Computed values

Task: estimate the HISS result for interstitial H in the near-interface region of a pseudomorphic In$_{0.5}$Ga$_{0.5}$As/InP(001) heterostructure (3.4 Å into the InP from interface 1, bonded to 1 P at charge +1, bonded to 1 In at charge -1) (remark: one site in one model; one charge is only metastable; its depth differs with its charge; the same calculation in HSE06 missed its lab check).
Answer: transition level above valence band of In0.5Ga0.5As (+1/0) 1.38 eV and transition level above valence band of In0.5Ga0.5As (+1/-1) 1.04 eV

Q: What does HISS give for a V_O–2H complex near the Al$_2$O$_3$/cation-terminated In$_{0.5}$Ga$_{0.5}$As(001) interface (0.1 Å into the In0.5Ga0.5As from interface 1, the upper cation-terminated (001) face of In0.5Ga0.5As against Al2O3) (remark: one site in one model; the same calculation in HSE06 missed its lab check)?
A: The transition level above valence band of In0.5Ga0.5As (+2/0) is 0.62 eV.